Calculated properties

compound	space group	case	method	heat-carrier mean free path (median) [nm]	median group velocity of heat-carrying phonons [km s⁻¹]	median τ_ph (heat carriers) [ps]
danburite (CaSi2B2O8)	-	at 600 K	r2SCAN	16	4.2	3.8
Ag1 Ba2 O6 Ta1	Fm-3m	at 300 K	r2SCAN	16	2.6	6.9